Computed values

[r2SCAN meta-GGA] calcium manganese oxide (CaMnO3) in Pnma: largest altermagnetic splitting = 0.14 eV, mean altermagnetic splitting = 0.026 eV, lead of the best altermagnetic order over the best other = 1.2 meV per magnetic atom
[r2SCAN meta-GGA] CuHo2O4 in Cmce: largest altermagnetic splitting = 0.05 eV, mean altermagnetic splitting = 0.009 eV, lead of the best altermagnetic order over the best other = 0.0 meV per magnetic atom